Simulation summary

| Formula | Space group | Functional | E_f [eV/atom] |
|---|---|---|---|
| HfV3C4 | Pm-3m, cubic | DFT-LDA | -0.48 |
| LuAt3 | Cmcm, orthorhombic | r²SCAN+D3(BJ) | -1.49 |
| SrCaSc2Sb2O2 | Pmm2, orthorhombic | r²SCAN+rVV10 | -2.27 |
| AgInSb | Ima2, orthorhombic | DFT (PBEsol) | 0.02 |
| Sc2In2YN5 | R3m | r²SCAN+D3(BJ)-ATM | -1.26 |
| ZrTiPd | P4/nmm | optPBE-vdW | -0.46 |
| NaLiNb2S4 | P-3m1, trigonal | DFT (PBEsol) | -1.38 |
| La2ScGe2 | Immm, orthorhombic | DFT (PBEsol) | -0.79 |
| AgB | P-3m1 | r2SCAN meta-GGA | 0.44 |
| TaNb2RuN4 | P3m1 | r2SCAN meta-GGA | -0.74 |
| HfSe2 (hafnium diselenide) | P2_1/c, monoclinic | r2SCAN meta-GGA | -1.39 |
| Y2WN4 | Fddd, orthorhombic | PET-MAD-S 1.6+D3(BJ) (machine-learned potential) | -1.52 |